Simulation summary

r²SCAN run on α-Al2O3 (R-3c), W on Al's site, net spin 0 μB at charge +3 and 1 μB at charge +2 (remark: a lower state was found; such energies were too low in their lab check) finished: classical (Franck-Condon) emission energy for radiative electron capture at charge +3 = 4.30 eV, optical ionization energy (vertical) for electron detrapping from charge +2 = 6.61 eV, vertical optical emission energy, defect to valence band, charge +2 before capture = 0.54 eV, vertical valence-band-to-defect transition energy, initial charge +3 = 2.85 eV
HSE run on monoclinic Ga2O3, Hf_{Ga}-Zn_{Ga} associate, charge +1, spin 1/2, on the Ga site with 4 O at a mean 1.84 Å and the Ga site with 6 O at a mean 2.00 Å, about C1 symmetry, nucleus: Ga with 6 O at 1.92 to 2.06 Å, 2.02 Å from the atom with the most spin (remark: the isotropic part lacks core polarization) finished: gallium-69 contact hyperfine constant = -48.6 MHz, Ga-69 dipolar hyperfine constant A_dip (A∥ = A_iso + 2A_dip) = -0.15 MHz
RPBE on rescaled r²SCAN geometries run on hexagonal tungsten carbide WC (P-6m2), P trapped at a vacancy of W, P adjacent to 3 C and 1 W, including the cost of creating the W vacancy, relative to gas-phase P2 and pure tungsten (remark: not checked against measurements) finished: solution energy without ZPE correction = 4.74 eV, ΔE_sol (with r2SCAN ZPE correction) = 4.76 eV
r²SCAN on HSE06 geometries run on A-type La2O3, Va_{O}-H_{i} associate, charge -3, spin 1, on the O site with 4 La at a mean 2.39 Å, about C3v symmetry, nucleus: La with 7 O at 2.37 to 2.79 Å, 3.87 Å from the atom with the most spin, mean of 3 alike (remark: hardly checked against measurements for such a metal; not fully relaxed; the orbital term is left out, and may be large; the isotropic part lacks core polarization) finished: isotropic part of the ¹³⁹La hyperfine tensor = 0.15 MHz, anisotropic ¹³⁹La hyperfine coupling constant b (A∥ = a + 2b) = 1.53 MHz
HSE06 on r²SCAN geometries run on amorphous In-Ga-Zn-O (In:Ga:Zn = 5:1:6), O atom (bonded to 1 In and 3 Zn; 2.11 Å from the defect) at interstitial H (charge +1; as a hydroxyl; nearest metals Zn at 2.5 Å, Zn at 2.5 Å, Zn at 2.5 Å, Zn at 2.6 Å and Zn at 2.8 Å) (remark: such values missed their lab check; a learned potential made the glass; includes a lasting rearrangement of the glass) finished: ¹⁷O quadrupolar coupling constant C_Q = -2.15 MHz
r²SCAN+rVV10 run on an O vacancy near the interface of SiO2 on 4H-SiC(11-20), 3.2 Å into the amorphous SiO2 from interface 1, total charge 0, reaction: Si-Si + H2 → Si-H + H-Si (remark: one path at one site in one model; may include a change elsewhere in the stack; not checked against measurements) finished: energy of the initial state with respect to the neutral site plus free H2 = -0.09 eV, E_TS relative to neutral site + H2(g) = 2.55 eV, FS energy referenced to the separated reactants, neutral site and gas-phase H2 = -0.13 eV
HISS run on H at an interstitial site in amorphous In-Ti oxide (In:Ti = 5:1 at. ratio), electron chemical potential at the CBM, 18 sampled sites that can bind excess electrons (remark: a learned potential made the glass; not checked against measurements; single trapped electrons weren't searched, and may be lower in hybrids) finished: fraction of sites with stable charge state +1 = 100 %
r²SCAN on r²SCAN+rVV10 geometries run on unsupported 6-cation-layer (100) slab cleaved from ferroelectric o-HfO2 (Pca21), polar c direction, nothing adsorbed, each 51 Å² 1×2 cell with 1 O vacancy and 1 Ca in place of Hf, Ca in the second cation plane from the top (remark: the same calculation in r2SCAN+rVV10 missed its lab check; includes a move of the O vacancy to the surface; the doped film is only metastable with the dopants in the middle; includes a rearrangement of a face with the dopants in the middle) finished: segregation energy of Ca from the film's middle, negative if favorable = -0.653 eV per Ca
r²SCAN+rVV10 with HSE06 band edges run on α-MoO3, point defect Cu_{i} (remark: a lower state may be missing) finished: ZPL energy for hole capture by the +1 charge state = 1.85 eV, relaxation energy for hole capture in charge state +1 = 0.84 eV, average vibrational quantum for hole capture by a center of charge +1 = 60 meV, classical barrier ΔE_b for non-radiative hole capture in the +1 charge state = 0.30 eV, emission FWHM at 300 K for hole capture in charge state +1 = 0.58 eV
harmonic transition-state theory on RPBE//rev-vdW-DF2 run on reaction Ru(C6H6)(chd)* → Ru(cyclo[CH2CHCHCHCHCH])(C6H6)* + H* on Al/Ru-terminated RuAl(110), chd: 1,3-cyclohexadiene (remark: the barrier may be too low, as DFT didn't follow the whole path; the reactant is unbound in this method, so this means little) finished: log10 k_fwd (s⁻¹) at 200 °C = 8.3, log10 k_fwd (s⁻¹) at 300 °C = 9.1, log10 k_fwd (s⁻¹) at 400 °C = 9.6
GGA-PBEsol run on layered hexagonal (held flat) AlN with Hf on 6.25% of the cation sites and compensating vacancies on 2.08% of the cation sites, clamped to the wurtzite phase's (0001) plane at -1% biaxial strain, one quasi-random Al44Hf3N48 cell (remark: not checked against measurements) finished: film energy relative to the wurtzite-type film = 386.4 meV per formula unit
r²SCAN run on ZB GaAs, Be_{Ga}-N_{As} associate, charge -1, C3v symmetry, atom: the defect's N, with 1 Be and 3 Ga as neighbours finished: single-atom spring constant k_max along the stiffest direction with all other atoms clamped = 11.1 eV/Å², intermediate principal value of the onsite force-constant tensor Φ_ii (all other atoms clamped) = 9.98 eV/Å², lowest eigenvalue of the single-atom Hessian (all other atoms frozen) = 9.97 eV/Å²
HSE06 on r²SCAN geometries run on amorphous In-Ga-Zn-O (In:Ga:Zn = 2:1:3), In atom (bonded to 4 O; 3.59 Å from the defect) at an O vacancy holding one H (charge +1; as H on metal; the missing O was bonded to 3 In; nearest metals In at 2.1 Å, In at 2.2 Å, In at 2.6 Å, Ga at 2.7 Å and Ga at 3.2 Å) (remark: such values missed their lab check, which had only other elements; a learned potential made the glass) finished: nuclear quadrupole interaction constant C_Q(¹¹⁵In) = -141 MHz
r²SCAN+rVV10 run on fluorinated (-111)-oriented slab of monoclinic HfO2 with 18.3 × 10¹⁴ fluorine atoms per cm², reaction Hf* + 4 F* + 3 HCOOH(g) → Hf vacancy + HfF(HCOO)3(g) + 3 HF(g) at a top Hf atom (originally bonded to 6 F; already out on the surface, 6.3 Å from its lattice site), 1.31 nm² supercell with the surface rebuilt (remark: this method missed its lab check on which materials etch; the surface has many rebuilt forms, and lower ones may exist; the surface is metastable, as it has a lower form) finished: ΔE_rxn per atom removed (overall reaction) = 2.97 eV
B2GP-PLYP-D3(BJ)//ωB97X-D3(BJ) run on gas-phase dissociative ionization e⁻ + Hf(OMe)3(SMe) → Hf(OMe)3 + SMe⁺ (rearranged) + 2 e⁻ (remark: not checked against measurements) finished: thermodynamic threshold (T = 0 K) = 11.84 eV
PBEsol on r²SCAN+rVV10 geometries run on NbN/Hf0.5Zr0.5O2/NbN capacitor (polar Pca2_1 (001) film, (110) electrodes, short-circuited), 8-cation-layer ordered-alloy film, NaCl-type NbN coherently strained to it, single domain, atomically abrupt interfaces, cubic fluorite as the polarization reference (remark: the same calculation in HSE06 missed its lab check) finished: n-type SBH (polarization into the interface) = 0.27 eV
HISS run on O vacancy plus H close to the interface between monoclinic-phase HfO2(001) and amorphous SiO2, 0.5 Å inside the m-HfO2 layer, measured from interface 2 (remark: one site in one model; a metastable level in HSE06; the passivant doesn't stay bonded at the defect; includes a wider rearrangement of the stack; its depth differs with its charge; the same calculation in HSE06 missed its lab check) finished: (+3/+2) charge transition level above the VBM of monoclinic HfO2 = 3.73 eV, (+2/+1) charge transition level above the VBM of monoclinic HfO2 = 2.58 eV
harmonic transition-state theory on RPBE//rev-vdW-DF2 run on acetylacetonate complex Rh(acac)(CO)2* splitting into Rh(acac)(CO)* and CO* on Rh(211) precovered to 11.2 B per nm², 1.78 nm² cell, acac: acetylacetonate (remark: the surface itself rearranges; may be too fast, as any rise to the separated fragments isn't counted) finished: log10 k_fwd (s⁻¹) at 200 °C = 11.5, log10 k_fwd (s⁻¹) at 300 °C = 11.8, log10 k_fwd (s⁻¹) at 400 °C = 12.0, log10 γ at 300 °C, γ = reaction probability per gas-surface collision = 0.0
HISS run on V_In + 3 H near the a-HfO2/a-In2O3 interface, 3.0 Å from interface 1 on the amorphous In2O3 side (remark: one site in one model; a metastable level in HSE06; includes a wider rearrangement of the stack; the same calculation in HSE06 missed its lab check) finished: E_t − E_v (+4/+3), a-In2O3 = 1.15 eV
r²SCAN run on F-43m GaSb containing 5.5×10²⁰ cm⁻³ of Sc_Ga defects (3.12% of Ga sites), ordered neutral dopants, r2SCAN+rVV10 lattice parameters of the pristine host, spin-orbit coupling neglected (remark: not checked against measurements) finished: calculated E_g (undoped host) = 0.506 eV, calculated lowest unoccupied minus highest occupied band energy in the doped supercell over the k-point set = 0.613 eV
r²SCAN+rVV10 run on initially unpassivated silicon (111), 2×2 adatom model with rest atoms, after adsorbing 1.3 bromine atoms per nm², 1.53 nm^2 surface supercell (remark: from a provisional projection) finished: mean ICOHP of the intact Si–Si back bonds before modification, for surface Si bonded to 1 Br of the added atoms = -5.51 eV, mean ICOHP of the intact Si–Si back bonds after modification, for surface Si bonded to 1 added Br = -5.66 eV
harmonic transition-state theory on rev-vdW-DF2 run on dissociation of adsorbed MoO2Cl2 into adsorbed MoO2Cl and Cl on Cl-precovered Mo(321) (7.2 Cl atoms per nm²), cell cross-section 1.11 nm^2 (remark: this method missed its lab check on clean surfaces' barriers; the layer rearranges into a higher form than its reference, and a lower one may exist; the saddle is mainly another motion than the bond's breaking; may be too fast, as any rise to the separated fragments isn't counted) finished: log10 k_fwd (s⁻¹) at 200 °C = 7.4, log10 k_fwd (s⁻¹) at 300 °C = 8.4, log10 k_fwd (s⁻¹) at 400 °C = 9.1, log10 of the probability of reaction per impinging gas molecule at 300 °C, provided the layer does not block it = 0.0
rev-vdW-DF2 run on the reaction Sc(cyclo[CCHCHCHCH])Cp2* → ScCp2* + cyclo[CCHCHCHCH]* on Sc/Si-terminated ScSi(010) (axes c < a < b) (remark: this method puts whole depositions too far uphill; an adsorbate's ring lies on the surface, and has nearly left its metal) finished: reaction energy relative to isolated adsorbed species, without coadsorbate interactions = 0.13 eV
PBEsol on HSE06 geometries run on 4H-SiC (P63mc), pair made of P on the C site and vanadium on the Si site, 4H, charge state +1, S = 1/2, C(k) and Si(k) sites, approx. Cs symmetry finished: N↑ − N↓ summed over all C atoms = 0.07 electrons, N↑ − N↓ summed over all P atoms = 0.01 electrons, N↑ − N↓ summed over all Si atoms = 0.10 electrons, N↑ − N↓ summed over all V atoms = 0.82 electrons